Calculated properties

A neutral Si vacancy (site 2 of 6) in Pt3Ni5Si8 (space group Cm) (32-atom cell, from the pure elements) was studied in GGA-PBE, where its E_form equals 1.57 eV.
A neutral Mo-on-W antisite in WMo3N4 (space group P-6m2) (32-atom cell, from the pure elements) was studied in PET-MAD-S 1.6 (machine-learned potential), where its E_form equals -0.26 eV.
The neutral Vac_Si defect in Ge3Si3N8 (space group P31c) (supercell size: 28 atoms, reference: pure elements) was studied in r²SCAN, where its E_form equals 11.68 eV.
The neutral Se_S defect (site 4 of 5) in Mo4S5Se3 (space group P3m1) (supercell size: 36 atoms, reference: pure elements) was studied in PBE+D3(BJ), where its E_form equals 0.47 eV.
Within PET-OMAD-S (machine-learned potential), a neutral In-on-As antisite (site 2 of 2) in In4BAs2Sb3 (space group Cm) (30-atom cell, from the pure elements) is found to have an E_form of 1.87 eV.
The neutral Si_i defect in hafnium zirconium titanium silicide HfZr2TiSi4 (space group Pm) (supercell size: 32 atoms, reference: pure elements) was studied in rVV10 (remark: doubtful: it includes the strain energy of another functional's geometry), where its E_form equals 4.32 eV.
A neutral Si-on-C antisite in Si2CO6 (space group C2) (36-atom cell, from the pure elements) was studied in DFT-LDA (remark: doubtful), where its E_form equals -5.17 eV.
The neutral Si_Ti defect in titanium monosilicide (space group Cmmm) (titanium-rich, 32 atoms/cell) was studied in TPSS (remark: doubtful: it includes the strain energy of another functional's geometry), where its E_form equals 2.55 eV.